Formula	Symmetry	System	Functional	Result
trigonal ScAl6GaN8	P3m1	uniaxial [0001] strain of +3.6%	DFT-r2SCAN	median ħω of optical transitions 8.499 eV; total energy per atom referenced to zero strain 14.05 meV atom⁻¹; σ_uniaxial (tensile > 0) 11.78 GPa
WTeO6	R-3	-	HLE17	median ħω of optical transitions 4.554 eV